Simulation summary

crystal, theory, interfacial energy [J/m²]
"Ta2Si on Si(100), with Cl segregation", DFT (r2SCAN), 1.33
BaGe on 3C-SiC(100), DFT (r2SCAN), 1.64